Calculated properties

Task: estimate the scalar-relativistic r2SCAN result for the N + Ru system (two neutral atoms in free space) (lowest electronic state found, head-on collision, by centre-of-mass energy) (remark: not checked against measurements).
Answer: distance of closest approach (at 1000 eV) 0.4235 Å and distance of closest approach (at 3000 eV) 0.2754 Å

Q: What does r2SCAN with HSE06 band edges + a hydrogenic model with r2SCAN's band mass give for substitutional Ge on the Ga site (GeGa) in β-Ga2O3 (on the 4i site with 4 O neighbours at a mean 1.85 Å, in the growth that favours it most, with chemical potentials relative to the elements of 0 eV for Ge and -1.13 eV for Ga) (remark: not checked against measurements)?
A: The formation energy with Fermi level at valence band top (charge 0) is 1.04 eV.

Task: estimate the r2SCAN+rVV10 result for one Mo atom on free-standing monolayer 1H-WS2 with a vacancy of one W and three of its S neighbours (cut from the upper face) (where it lands from above) (remark: this method missed its lab check).
Answer: height above the sheet's mid-plane 0.28 Å

Task: estimate the rev-vdW-DF2//r2SCAN+rVV10 result for the reaction Si(nBu)(OH)3 → C4H11O3Si* + H* (by C-H scission; Si(nBu)(OH)3 = butyltrihydroxysilane) on clean W(110) (1.13 nm² cell) (remark: not checked against measurements).
Answer: reaction energy (from the separated reactants to the adsorbed products, with the surface annealed) -1.96 eV